DFT results

Zr2Pt3NiSi4 [P-4m2], neutral V_Pt (5-fold site), 40-atom supercell, referenced to the pure elements / DFT (r2SCAN) / defect formation enthalpy ΔHf 3.60 eV